| compound | symmetry | theory | calculated band gap [eV] |
|---|---|---|---|
| monoclinic ScSe₃Y | P2₁/m | DFT-HSE06 | 1.92 |
| tetragonal Cd₆S₃Se₂Te | P-4m2 | BEEF-vdW | 0.42 |